First-principles data

According to GGA-PBEsol, ZnCd₂MgS₄ (R3m) has a directional harmonic mean hole mass ⟨1/m_h*⟩⁻¹ of 0.425 m_e, a Hill-averaged shear modulus G_H of 19.85 GPa, a modulus of elasticity (Hill average) of 53.90 GPa, a single-crystal elastic constant C11 of 93.41 GPa and a single-crystal elastic constant C12 of 47.39 GPa. According to SG4, CsAlTe2 (I4/mcm) has a directional harmonic mean hole mass ⟨1/m_h*⟩⁻¹ of 0.505 m_e, a Hill-averaged shear modulus G_H of 10.28 GPa, a modulus of elasticity (Hill average) of 25.81 GPa, a single-crystal elastic constant C11 of 29.21 GPa and a single-crystal elastic constant C12 of 10.16 GPa. According to optB88-vdW, RuAsP (Pmn2₁) has a directional harmonic mean hole mass ⟨1/m_h*⟩⁻¹ of 0.315 m_e. According to SCAN+rVV10, Ag4SSe (P4mm) has a directional harmonic mean hole mass ⟨1/m_h*⟩⁻¹ of 0.352 m_e.